We ran DFT (r2SCAN) on K2Sn2Se5 (C2/c) and found that its d_min(K–first shell) is 3.284 angstrom and its longest K–X distance (X = first-shell neighbor) is 4.253 angstrom.